Within DD-r2SCAN, the Zn_Hf defect in hafnon (hafnium orthosilicate) (total magnetic moment 2 μB for q = +2 and 1 μB for q = +1) (remark: the same atoms are lower as another defect) is found to have a (+2/+1) level relative to the valence band maximum of 0.82 eV and a (+2/+1) level's depth below the conduction band minimum of 7.76 eV.
substitutionally Nb-doped HfS₂ (P-3m1, 11.1% of Hf sites, 1.7×10²¹ cm⁻³) (layered bulk crystal, periodic neutral dopants, pristine r2SCAN+rVV10 cell, no SOC) was studied in r2SCAN on r2SCAN+rVV10 geometries (remark: not checked against measurements; its carriers are neither clearly free nor bound), where its computed centre of the lowest majority-spin Nb d defect level in the gap relative to the valence-band edge equals 1.01 eV, its computed bottom of the lowest majority-spin Nb d level in the gap (above the valence band edge) equals 0.79 eV, its computed top of the lowest in-gap Nb d level in the majority-spin channel, above the VBM equals 1.27 eV, its occupation of the lowest Nb d gap level in the majority-spin channel equals 49 % and its share on Nb of the lowest majority-spin Nb d level in the gap equals 59 %.
Within HSE06 hybrid DFT, Sn on Ga's site next to a vacancy of Ga in wurtzite GaN (P63mc) (charge 0, spin 1, about Cs symmetry, nucleus: N with 2 Ga at 1.88 Å and 1 Sn at 1.98 Å, 3.39 Å from the atom with the most spin) is found to have a ¹⁴N A-tensor eigenvalue of smallest magnitude of 1.90 MHz, an intermediate-magnitude principal value of the ¹⁴N hyperfine tensor of 2.27 MHz, a largest-magnitude principal value of the ¹⁴N hyperfine tensor of 4.64 MHz and a part of the ¹⁴N hyperfine constant a_iso due to core-electron spin polarization of -0.89 MHz.
polar orthorhombic ZrO₂ (space group Pca2_1) with 6.25% of the cations replaced by La and 3.12% of the anions replaced by F (zero stress, single Zr₃₀La₂O₆₂F₂ SQS, homogeneous polarization switching via the tetragonal phase) was studied in r2SCAN+rVV10 (remark: this method missed its lab check; real films switch at far lower fields), where its Ec,int from the path's maximum slope, forward direction equals 8.1 MV/cm and its backward-switching intrinsic Ec, from the steepest gradient of the energy–polarization path equals 7.4 MV/cm.
Within G0W0@ωB97X-D3(BJ)//ωB97X-D3(BJ), gaseous W(CO)4(SMe2) (name: tetracarbonyl(dimethyl sulfide)tungsten) (remark: not checked against measurements) is found to have an IE of occupied level 13, numbered from the top with degenerate levels merged of 15.3 eV, an IE of occupied level 14, numbered from the top with degenerate levels merged of 15.7 eV, an IE of occupied level 15, numbered from the top with degenerate levels merged of 15.7 eV, an IE of occupied level 16, numbered from the top with degenerate levels merged of 16.3 eV, an IE of occupied level 17, numbered from the top with degenerate levels merged of 16.4 eV and an IE of occupied level 18, numbered from the top with degenerate levels merged of 17.7 eV.
The Al_Y defect in cubic yttrium(III) oxide (Ia3̄) (charge +1, spin 1/2, on the Y site with 6 O at a mean 2.28 Å, about C1 symmetry, nucleus: O with 1 Al at 1.88 Å and 3 Y at 2.40 to 2.54 Å, 2.96 Å from the atom with the most spin) was studied in HSE06 hybrid DFT, where its p contribution to the site's PAW-sphere spin magnetisation equals 0.029 electrons.
Within rev-vdW-DF2 on r2SCAN+rVV10 geometries, the reaction Si-O + HCl → Si-Cl + H-O of one molecule with one Si-O bond in densified vitreous SiO₂ (lowest among the bonds of this kind examined) (remark: barely checked against measurements; the glass is a bond-switching model; probably about 0.2 eV too low, to judge by coupled cluster on molecules; a higher saddle may lie on the way) is found to have an ETS (vs. free gas + empty glass) of 0.74 eV.
gaseous Co(SiH3)(CO) (name: carbonyl(silyl)cobalt) was studied in PBE0-D3(BJ)//ωB97X-D3(BJ) (remark: not checked against measurements), where its adiabatic IE with rearrangement upon ionization equals 7.60 eV.